Calculations on Sr2P [R-3m] with HSE06+D3(BJ) yield a mean density of states in a window of roughly ±0.4 eV centred on EF of 0.415 states/eV per atom.

Calculations on In₄NP₂As [R3m] (at 2 GPa) with HSE06 hybrid DFT yield a mean density of states in a window of roughly ±0.2 eV centred on EF of 0.042 states/eV per atom.

Calculations on BeZn4SeTe4 [Imm2] with DFT (PBEsol) yield a bulk modulus K of 54 GPa.

With r2SCAN meta-GGA, we obtain for inverse perovskite Sc₃InN a ρ(300 K) of 21.5 μΩ cm.

With r2SCAN meta-GGA, we obtain for NbTi₂Ru₃ [P4/mmm] a calculated band-gap energy of 0.00 eV.

With vdW-DF-cx, we obtain for La3CaAu [Pm-3m] a formation energy of 0.04 eV atom⁻¹.

Calculations on BaIrF₆ [R3̄m] with DFT (PBEsol) yield a speed of sound (shear waves, polycrystal) of 1.736 km s⁻¹ and a Debye temperature derived from elastic moduli of 238.0 K.

Calculations on Li₂NaInCl₆ [R3] (ε_biax = -1.6% in the (101̄0) plane) with PET-OMat-S (machine-learned potential) yield an elastic strain energy of 1.525 meV per atom and a mean in-plane stress (negative in compression) of -0.682 GPa.

With r2SCAN meta-GGA, we obtain for Mg₃ZnO₄ [Pmmm] (at 12 GPa) a longest center-to-vertex distance in the Mg coordination polyhedron of 2.069 Å and a dilatation ΔV/V of -5.831 %.

With r2SCAN meta-GGA, we obtain for Cu₅In [C2/m] (ε_biax = -3% in the (001) plane) a mean atomic volume of 12.6 Å3/atom.

With r2SCAN meta-GGA, we obtain for ZrAs [R3m] a bulk resistivity × MFP, basal plane of 46.48 10⁻¹⁶ Ω m², a c-axis resistivity scaling figure of merit (ρ0λ) of 87.72 10⁻¹⁶ Ω m² and a relative energy E_rel (reference: P63/mmc structure) of 43.39 meV per atom.

Calculations on Ge₇S₅SeTe [R3m] with B3LYP+SOC yield a calculated direct band gap of 0.920 eV.

With r2SCAN meta-GGA, we obtain for Fe2Ni2Ga [R-3m] (on the lattice of Fe2Ni2Al) a magnetic moment of 1.32 Bohr magnetons per atom.

With HSE06 hybrid DFT, we obtain for Al5Ge [Cmmm] (remark: doubtful: it includes the strain energy of another functional's geometry) a formation energy of 0.09 eV atom⁻¹.

Calculations on TiCu₅Sb [P4/mmm] with DFT (PBEsol) yield a calculated band-gap energy of 0.00 eV.

Calculations on Hg₇S₅SeTe [R3m] with MACE-MPA-0 (machine-learned potential) yield a softest optical mode frequency at q = 0 (negative if unstable) of -130.0 cm⁻¹.

With HSE06 hybrid DFT, we obtain for Ca3MgAsSe2Cl [Immm] a formation energy of -1.79 eV atom⁻¹.

With PET-OMat-S+D3(BJ) (machine-learned potential), we obtain for LiYCl₄ [C2/m] (uniaxial ε_[010] = +2%, ε⊥ = 0) (remark: without LO-TO splitting) a top zone-centre optical mode of 305 cm⁻¹.

With r2SCAN meta-GGA, we obtain for Rb₂Be₂BrCl₅ [Cm] a harmonic average of the effective mass of holes over crystal directions of 2.008 m₀, a max. Γ phonon freq. (computed cell) of 631.8 cm⁻¹ and an energy of mixing ΔE_mix (reference states: RbBeCl₃ and RbBeBr₃, both in space group Cmc21) of 5.506 meV per atom.

With HSE06 hybrid DFT, we obtain for Mo₄Al [I4/m] (remark: doubtful: it includes the strain energy of another functional's geometry) a formation energy of -0.12 eV atom⁻¹.

Calculations on BaGaSiF [P4/nmm] with DFT (PBEsol) yield a calculated band-gap energy of 0.00 eV.

With HISS, we obtain for GaAl3N3P [Cm] a mean atomic volume of 12.6 Å3/atom.

With DFT (PBEsol), we obtain for La₂NbAsO₈ [I4̄m2] (ε_biax = +2% in the (100) plane) a static dielectric constant κ of 13.6.

Calculations on Ag₄Al [Immm] (cell parameters taken from Mg₄Al) with optPBE-vdW yield a calculated band-gap energy of 0.00 eV.